Ba₃Ge₆O₁₂N₂ in P3̄, No. 147 / r2SCAN meta-GGA / ΔH_f: -2.02 eV atom⁻¹
BaFe2(SeO3)4 in P2/c, at 600 K / r2SCAN+U / lattice contribution to the thermal conductivity parallel to a: 0.90 W/(m·K) / phonon thermal conductivity along b: 1.1 W/(m·K) / κ_L,c: 0.81 W/(m·K)
AgInGeSe₄ in I4̄, No. 82, for T = 600 K / r2SCAN+rVV10 / ω at 50% κ_ph accumulation (100 nm grains): 26 cm⁻¹ / ω at 90% κ_ph accumulation (100 nm grains): 64 cm⁻¹
GaSiSe₃ in P3̄1m, No. 162 / r2SCAN+rVV10 and r2SCAN / electron Fröhlich coupling constant: 0.463 / electron polaron binding energy: 11 meV / polaronic electron mass: 0.15 mₑ / Fröhlich coupling constant α for holes: 1.44 / stabilisation energy of the hole polaron: 35 meV / polaron-renormalized hole effective mass: 1.4 mₑ